formula	symmetry	case	functional	remark	result
ordered Al0.25Ga0.75Bi	P-43m	on the lattice of AlGa3Sb4	DFT (PBEsol)	doubtful	density of states within about 0.2 eV of the Fermi energy 0.041 states/eV per atom
SrReSbBi	I4/mmm	-	DFT (PBE)	-	density of states within about 0.2 eV of the Fermi energy 0.671 states/eV per atom
2H-NbSe2	P63/mmc	-0.5% biaxial strain in the (0001) plane	PBE+D3(BJ)	-	density of states within about 0.2 eV of the Fermi energy 0.842 states/eV per atom; energy difference ΔE with respect to the unstrained lattice 0.691 meV/atom; average in-plane normal stress (+ tensile, − compressive) -0.883 GPa
Ti2CN	R-3m	-1.2% uniaxial strain along [1-100]	DFT (PBE)	-	density of states within about 0.2 eV of the Fermi energy 0.334 states/eV per atom; avg. Fermi velocity v_F 5.925 10⁵ m/s; energy difference ΔE with respect to the unstrained lattice 2.108 meV/atom; applied uniaxial stress (σ > 0 for tension) -5.625 GPa
Hf4PtSi3	Pm	+4.5% biaxial strain in the (001) plane, other dimensions held	DFT (r2SCAN)	-	density of states within about 0.2 eV of the Fermi energy 0.567 states/eV per atom
BaAl2PbO6	P4/mmm	-	DFT (r2SCAN)	-	density of states within about 0.2 eV of the Fermi energy 0.465 states/eV per atom
NbZrN2	P3m1	+2.25% shear strain between [0001] and [1-100]	vdW-DF	-	density of states within about 0.2 eV of the Fermi energy 0.738 states/eV per atom; avg. Fermi velocity v_F 2.772 10⁵ m/s; energy difference ΔE with respect to the unstrained lattice 0.874 meV/atom; tangential stress 0.868 GPa
ordered VSe0.5Te1.5	P3m1	-	PBE+D3(BJ)	-	density of states within about 0.2 eV of the Fermi energy 0.464 states/eV per atom; spin polarization near E_F -29.28 %; maximum spin magnetic moment on a single atom 0.837 Bohr magnetons